DFT results

bare W(110), (diisopropylamino)silane adsorbed on a full inhibitor layer of aniline (bound by aniline → C6H6N* + ½ H2; 2.7 per nm²), 1.48 nm² cell, gas at 10 Pa / transition-state theory on rev-vdW-DF2//r2SCAN+rVV10 (remark: not checked against measurements; the inhibitors move aside, over an unknown barrier; with estimated vibrations) / log10 θ_mol,eq (fractional, non-reactive) at 250 °C: -0.5
clean (100)-oriented TiN surface, tricarbonyl(cycloheptatriene)molybdenum adsorbed on a full inhibitor layer of 3-hexyne (bound by hexyne → C6H9* + ½ H2; 2.8 per nm²), less one molecule per cell,, 1.78 nm² cell, gas at 10 Pa / transition-state theory on rev-vdW-DF2//r2SCAN+rVV10 (remark: not checked against measurements; its electronic state is in doubt; with estimated vibrations) / log10 θ_mol,eq (fractional, non-reactive) at 250 °C: -7.0
OH-terminated amorphous HfO₂ (6.7 OH nm⁻²), trimethylindium adsorbed on a full inhibitor layer of aniline (bound by aniline + OH* → C6H6N* + H2O; 4.2 per nm²), 1.19 nm² cell, gas at 10 Pa / transition-state theory on rev-vdW-DF2//r2SCAN+rVV10 (remark: not checked against measurements; one patch of a glass that a learned potential made; with estimated vibrations) / log10 θ_mol,eq (fractional, non-reactive) at 250 °C: -8.0
Ru (0001), bare, H2 adsorbed on a full inhibitor layer of butyltrihydroxysilane (bound by Si(nBu)(OH)3 → SiC4H11O3* + ½ H2; 5.1 per nm²), 1.57 nm² cell, gas at 10 Pa / transition-state theory on rev-vdW-DF2//r2SCAN+rVV10 (remark: r2SCAN+rVV10 missed its lab check on layers' densities and losses) / log10 θ_mol,eq (fractional, non-reactive) at 250 °C: -10.0
bare Cu(111), Mo(C6H6)2 adsorbed, 0.88 nm² cell, gas at 10 Pa / transition-state theory on r2SCAN+rVV10 (remark: a structure isn't fully relaxed) / log10 θ_mol,eq (fractional, non-reactive) at 250 °C: -2.4
methylated amorphous SiO₂ with 2.8 Si-CH₃/nm² and 1.4 OH/nm² (model of SiOCH), HCl adsorbed on a full inhibitor layer of acetic acid (bound by AcOH + OH* → C2H3O2* + H2O; 0.7 per nm²), 1.45 nm² cell, gas at 10 Pa / transition-state theory on rev-vdW-DF2//r2SCAN+rVV10 (remark: r2SCAN+rVV10 missed its lab check on layers' densities and losses; one patch of a glass that a learned potential made; the slab may have a lower form) / log10 θ_mol,eq (fractional, non-reactive) at 250 °C: -7.5
OH-terminated amorphous Al₂O₃ (7.2 OH nm⁻²), GaCl3 adsorbed on a full inhibitor layer of aniline (bound by aniline + OH* → C6H6N* + H2O; 4.5 per nm²), less one molecule per cell,, 1.11 nm² cell, gas at 10 Pa / transition-state theory on HSE06-D3(BJ)//r2SCAN+rVV10 (remark: not checked against measurements; it binds more strongly between the inhibitors; one patch of a glass that a learned potential made; rates may be too high at low temperature; the slab has a lower form; with estimated vibrations) / log10 θ_mol,eq (fractional, non-reactive) at 250 °C: -2.2